Calculated properties

r2SCAN on HSE06 geometries run on hexagonal germania, Y dopant on a Ge site, charge +2, spin 3/2, about C1 symmetry, nucleus: O with 1 Ge at 1.79 Å, with the most spin (remark: a lower, rearranged state exists; a state with opposed spins is lower; the ground state is unsure) finished: quadrupole coupling eQVzz/h of ¹⁷O = -14.0 MHz, net spin on the atom (in its Voronoi cell) = 1.018 electrons